Calculated properties

1. 4H-silicon carbide, B replacing Si next to Cl replacing C, 4H polytype, charge +1, spin 1/2, on the hexagonal site of C and the quasi-cubic site of Si, about C1 symmetry, nucleus: Cl with 3 Si at 2.20 to 2.48 Å and 1 B at 2.36 Å, part of the defect, 2.48 Å from the atom with the most spin: HSE06 (remark: the isotropic part lacks core polarization; in a test radical the isotropic part was over 25% off the all-electron value) ³⁵Cl A-tensor eigenvalue with the smallest absolute value 57.5 MHz, chlorine-35 hyperfine interaction principal value of second-largest magnitude 57.9 MHz, ³⁵Cl HFC tensor principal component (largest in magnitude) 62.9 MHz